| Formula | Symmetry | System | Theory | Work function [eV] |
|---|---|---|---|---|
| PdRu3 | Pm-3m | (111) surface, 17.5 Å film | r²SCAN+rVV10 | 5.13 |